DFT results

HSE06 run on PtMn (space group P4/mmm), Ag substituting for Mn, 1 in 16 finished: density of states within about 0.4 eV of the Fermi level = 0.250 states/eV per atom, spin polarisation near the Fermi level = -2.35 %, net spin moment of the cell = 4.456 μB, largest spin moment on one atom = 4.433 μB
PET-OMat-S (machine-learned potential) run on U4Sb4BiAs3 (space group I-42m, No. 121) finished: transverse speed of sound in a polycrystal = 1.824 km/s, elastic Debye temperature = 206.8 K
PBEsol run on ZnAlSbTe (space group R3m, No. 160) finished: elastic constant C13 = 28.56 GPa, elastic constant C33 = 97.43 GPa, elastic constant C44 = 23.23 GPa, Poisson's ratio (Hill average) = 0.281, longitudinal speed of sound in a polycrystal = 4.175 km/s, transverse speed of sound in a polycrystal = 2.303 km/s
r²SCAN+D3(BJ) run on NiNb2S4Se2 (space group C2/m, No. 12) finished: formation energy = -0.96 eV per atom
r²SCAN run on HfCoGe (space group P-62m, No. 189) finished: volume = 15.2 Å³ per atom
HSEsol+SOC run on TaW2MoN4 (11-20) (space group P-6m2, No. 187), 4.3 Å thick finished: work function = 4.18 eV
r²SCAN run on SrCo4O8 (space group R-3m, No. 166), point defect V_{Co}^× (site 1 of 2), 26-atom simulation cell finished: density of states within about 0.4 eV of the Fermi level = 0.466 states/eV per atom, spin polarisation near the Fermi level = -85.32 %, net spin moment of the cell = 7 μB, largest spin moment on one atom = 0.848 μB
HSE06 run on Li2ScMnSe4 (space group P2/m), neutral Sc vacancy, 32-atom cell, from the pure elements (remark: doubtful: it includes the strain energy of another functional's geometry) finished: formation energy = 7.98 eV
HSE06 run on HfIr5Al4 (space group P4/mmm, No. 123), point defect Ru_{Ir} (13-fold site), 1 in every 20 substituted (remark: doubtful: it includes the strain energy of another functional's geometry) finished: substitution energy = 0.67 eV
r²SCAN run on ε-Ag3Sn finished: density of states within about 0.2 eV of the Fermi level = 0.251 states/eV per atom
rev-vdW-DF2 run on YAlCO (space group P63mc, No. 186), point defect Si_{C}, 1 in every 8 substituted (remark: doubtful: it includes the strain energy of another functional's geometry) finished: substitution energy = 1.45 eV
SCAN+rVV10 run on SrCaPt (space group F-43m, No. 216), point defect V_{Pt}^×, 48-atom simulation cell (remark: doubtful: the moment doesn't fit the electron count, so bands are partly filled on this k-mesh) finished: net spin moment of the cell = 1.246 μB, largest spin moment on one atom = 0.017 μB
HSE06 run on InGaN2, (100) film, about 8 Å thick ({11-20} on the underlying hexagonal axes) finished: ionization energy = 5.98 eV
HSE06 run on Co4InSn4Pb3 (space group Amm2, No. 38) (remark: doubtful: it includes the strain energy of another functional's geometry) finished: energy of mixing from CoInSn and CoSnPb in the P4/mbm structure = -2.064 meV/atom
MACE-MPA-0 (machine-learned potential) run on Pb5SnSe3Te3 (space group Cm, No. 8), point defect V_{Se}^× (site 1 of 3), 36 atoms per supercell, pure elements as reference finished: formation energy = 1.93 eV
HSE06 run on InGa5TeSe5, point defect In_{Ga}^× (site 1 of 5) in a sheet, 36-atom simulation cell (remark: doubtful) finished: electron affinity = 3.58 eV
MEAM (force field) run on CoPt5 (space group P-62m) (remark: without LO-TO splitting) finished: highest zone-center phonon = 192 cm⁻¹
LDA run on CoSn4 (010) (space group Ccce, No. 68), 11.5 Å thick (remark: doubtful) finished: density of states within about 0.2 eV of the Fermi level = 0.489 states/eV per atom
PBEsol run on Hf4PdCu (space group P4/mmm), (110) surface, 6.7 Å film finished: surface energy = 2.07 J/m²
r²SCAN run on Co2Cu2Al (space group I4/mmm), (001) surface, 14.2 Å film (remark: doubtful: it includes the strain energy of another functional's geometry) finished: surface energy = 1.83 J/m²
r²SCAN run on NbIrB3 (001) (space group Cmcm, No. 63), 6.3 Å thick finished: work function = 5.07 eV
PBE0 run on Ca3MgF8 (space group Immm, No. 71) finished: computed band gap = 9.65 eV
HSE06 run on Sc4InAl (11-20) (space group P-6m2, No. 187), 4.9 Å thick (remark: doubtful: it includes the strain energy of another functional's geometry) finished: surface energy = 1.21 J/m²
r²SCAN run on Mo5Ge3C (space group P63/mcm, No. 193), point defect Pb_{Mo} (8-fold site), 1 in every 20 substituted finished: substitution energy = 3.95 eV